DFT results

SnRaCl5F (Cm) by PBEsol → θ_D from the mean sound velocity 153.8 K
Pd3Zn2Sr (P6/mmm) by PBEsol → θ_D from the mean sound velocity 319.3 K
GaAl3Cr (R-3m) by HSE06 → θ_D from the mean sound velocity 558.6 K
CuNaS (P63/mmc) by HSE06 → θ_D from the mean sound velocity 337.4 K